{"compound": "La₂ScInO₆", "space_group": "P2₁/c", "system": "at p = 3 GPa", "method": "LDA", "remark": "doubtful", "hole mass (harmonic mean over directions) [m_e]": 1.296}
{"compound": "MnPdN₂", "space_group": "I4̄2d", "system": "-2.4% uniaxial deformation along [100]", "method": "PET-MAD-S 1.6 (machine-learned potential)", "energy relative to the unstrained cell [meV/atom]": -1.495, "uniaxial stress, positive in tension [GPa]": -0.299}
{"compound": "Ta₆V₂Au", "space_group": "Immm", "method": "HSE06", "volume [Å³/atom]": 17}
{"compound": "gamma-Mg₂GeO₄", "method": "DD-RSH-CAM", "calculated smallest direct gap [eV]": 7.228, "measured": "Mg2GeO4 (spinel, Fd-3m): optical gap = 5.1 eV (film, spectroscopic ellipsometry)"}
{"compound": "Ca₂AlO₄", "space_group": "I4/mmm", "method": "LDA", "calculated band gap [eV]": 0.0}
{"compound": "Mg4Zr4Pd7Pt", "space_group": "Cm", "method": "HSE06", "volume [Å³/atom]": 18}
{"compound": "Hg₉Li", "space_group": "Pmmm", "method": "optB88-vdW", "density of states within about 0.2 eV of the Fermi level [states/eV per atom]": 0.259}
{"compound": "cubic AlAs", "method": "PBEsol", "lattice constant a [Å]": 5.681, "density [g/cm³]": 3.691, "mean distance to the nearest neighbour [Å]": 2.460, "shortest distance from As to its first shell of neighbours [Å]": 2.460, "longest distance from As to its first shell of neighbours [Å]": 2.460, "measured": "a = 5.64 Å (zincblende (B3)), density = 3.717 g/cm³ (zincblende, 300 K)"}